Computed values

According to GGA-PBEsol, the band of the C-H stretch of CH3 bonded to N (the 4th highest in wavenumber of 4 such; one mode per cell) at the reacting site after the step Hf(NMe2)4 → Hf(NMe2)3* + NMe2* on Ru(0001) covered by a quarter monolayer of hcp-hollow O in a (2×2) structure (1.0 nm² cell) (remark: not checked against measurements; the product may have lower forms) has an infrared intensity per cell for polarization perpendicular to the surface of 1.2 km/mol.